Calculations on Ga5RhY3 [#189] with r2SCAN yield a nearest neighbours (Rh–Ga) of 2.69 Å, a nearest neighbours (Ga–Ga) of 2.70 Å and a nearest neighbours (Y–Rh) of 2.84 Å.
Calculations on CsCl-type burnt lime with r2SCAN yield a nearest neighbours (Ca–O) of 2.51 Å.